ZnCdO2 (P4/mmm) (+3.6% uniaxial strain along [001]) was studied in MACE-MPA-0 (machine-learned potential), where its strain-induced change in total energy equals 5.525 meV per atom and its uniaxial tensile stress (negative in compression) equals 3.916 GPa.
FeGa (Cmcm) was studied in PBEsol (remark: not the ground state), where its frequency of the lowest Γ-point optical mode (negative values denote imaginary frequencies) equals 67.73 cm⁻¹.